Formula, Functional, Most stable charge with Fermi level in mid gap [e], Highest stable charge [e], Lowest stable charge [e]
isolated O adatom on an unsupported SnO monolayer, dielectric-dependent range-separated hybrid r2SCAN, 0.00, 2, -2